Crystal; System; Method; Remark; Binding-energy shift ΔEB of the Si 2p3/2 level from that of Si bound to N and 3 C in gaseous (CH3)3SiN(CH3)2 [eV]
clean monoclinic HfO2(001) surface; Si atom (bonded to N and 3 C) of intact adsorbed SiMe3(NMe2), coverage 0.95 per nm²; HSE06 ΔSCF on r2SCAN+rVV10 geometries; "not checked against measurements; the surface is metastable, as it has a lower form; a bond of the surface opens"; 0.71